Simulation summary

According to RPBE, Cl diffusion along the coincidence interface of Cu(111) with bcc Ta(110) (14:10 lattice match, 10.2° rotation, strains of 3.1% and -2.7% in Ta) (remark: the same calculation in r2SCAN missed its lab check; an idealized interface) has an E<sub>m</sub>(Cl_Cu–V_Cu) along [-101] of 1.93 eV, an E<sub>m</sub>(Cl_Cu–V_Cu) along [1-21] of 1.93 eV, an activation energy for migration of the Cl interstitial or interstitialcy along [-101] of 1.67 eV and an activation energy for migration of the Cl interstitial or interstitialcy along [1-21] of 1.67 eV.
According to rev-vdW-DF2, Cl diffusion along the coincidence interface of Cu(111) with two sheets of 2H-MoS2 (commensurate 19:12 interface supercell, rotated 6.6°, MoS<sub>2</sub> strained -0.2%/-0.2%) (remark: the same calculation in r2SCAN missed its lab check; an idealized interface) has an E<sub>m</sub>(Cl_Cu–V_Cu) along [-101] of 1.00 eV and an E<sub>m</sub>(Cl_Cu–V_Cu) along [1-21] of 1.00 eV.